Simulation summary

According to LAK on r²SCAN geometries, an In atom (bonded to 6 O; 2.87 Å from the defect) at interstitial H (charge -1; as a hydroxyl; nearest metals Zn at 2.5 Å, In at 2.5 Å, Zn at 2.5 Å, In at 2.9 Å and Zn at 3.1 Å) in amorphous In-Zn oxide (In:Zn = 2:1) (remark: such values missed their lab check, which had only other elements; a learned potential made the glass; it may ionize in a larger cell; metals trap two of the electrons, and in HSE06 such forms are almost never as stable as charge +1) has a ¹¹⁵In quadrupole coupling C_Q (eQV_zz/h) of -217 MHz. According to non-spin-polarized r²SCAN+rVV10//rev-vdW-DF2 in VASP, the reaction SiBrN(CH3)2* → SiN(CH3)2* + Br* on tetragonal MoSi2(110) (remark: the same calculation in rev-vdW-DF2 missed its lab check; these minima needn't be the lowest) has an Ea,fwd (from the adjacent pre-TS minimum) of 0.008 eV and a barrier of the reverse reaction from the nearest minimum on the product side of the transition state of 0.355 eV.